Simulation summary

* gaseous PbS2, name: lead disulfide: r2SCAN-D4//ωB97X-D3(BJ) (remark: not checked against measurements) vertical ionization energy 9.24 eV, adiabatic ionization energy 9.27 eV, vertical electron affinity 1.26 eV, adiabatic electron affinity 2.53 eV, anion vertical detachment energy 3.16 eV
* gaseous CHFCl, name: chlorofluoromethyl radical: CCSD(T)//ωB97X-D3(BJ) (remark: not checked against measurements) vertical ionization energy 9.20 eV, vertical electron affinity 0.03 eV, anion vertical detachment energy 2.32 eV
* gaseous Mo(EtCp)(CO), name: carbonyl(ethylcyclopentadienyl)molybdenum: ωB97M-V//ωB97X-D3(BJ) vertical ionization energy 6.46 eV, adiabatic ionization energy 6.17 eV
* gaseous Si(iPr)Cl2, name: dichloro(isopropyl)silicon: B2GP-PLYP-D3(BJ)//ωB97X-D3(BJ) (remark: not checked against measurements) vertical ionization energy 8.14 eV, adiabatic ionization energy 7.06 eV, vertical electron affinity 1.24 eV, anion vertical detachment energy 2.87 eV
* gaseous RhCl2(NH2), name: amidodichlororhodium: ωB97M-V//ωB97X-D3(BJ) (remark: not checked against measurements; a ground state's spin is unsure) vertical ionization energy 9.35 eV, adiabatic ionization energy 9.27 eV, vertical electron affinity 2.19 eV, adiabatic electron affinity 3.28 eV
* gaseous WI, name: tungsten monoiodide: PBE0-D3(BJ)//ωB97X-D3(BJ) (remark: not checked against measurements; includes a large, rough spin-orbit shift) vertical ionization energy 7.69 eV, adiabatic ionization energy 7.63 eV
* gaseous YCl2(SMe), name: dichloro(methanethiolato)yttrium: PBE0-D3(BJ)//ωB97X-D3(BJ) (remark: not checked against measurements) vertical ionization energy 9.26 eV, adiabatic ionization energy 8.54 eV, vertical electron affinity 1.23 eV, adiabatic electron affinity 1.35 eV, anion vertical detachment energy 1.53 eV
* gaseous ZnMeI, name: iodo(methyl)zinc: PBE0-D3(BJ)//ωB97X-D3(BJ) vertical ionization energy 9.45 eV
* gaseous TaMeCl2, name: dichloro(methyl)tantalum: r2SCAN-D4//ωB97X-D3(BJ) (remark: not checked against measurements; a ground state's spin is unsure) vertical ionization energy 7.40 eV, adiabatic ionization energy 7.02 eV, vertical electron affinity 0.89 eV, adiabatic electron affinity 0.99 eV, anion vertical detachment energy 1.18 eV
* gaseous CoCl3, name: cobalt trichloride: ωB97M-V//ωB97X-D3(BJ) (remark: not checked against measurements) vertical ionization energy 11.40 eV, adiabatic ionization energy (the cation is rearranged) 10.55 eV, vertical electron affinity 4.23 eV, adiabatic electron affinity 4.62 eV
* gaseous AsI2, name: arsenic diiodide: PBE0-D3(BJ)//ωB97X-D3(BJ) (remark: not checked against measurements) vertical ionization energy 8.06 eV, adiabatic ionization energy 8.05 eV
* gaseous Si(tBu)Cl3, name: (tert-butyl)trichlorosilane: PBE0-D3(BJ)//ωB97X-D3(BJ) (remark: not checked against measurements) vertical ionization energy 10.14 eV, adiabatic ionization energy 9.25 eV, anion vertical detachment energy 2.31 eV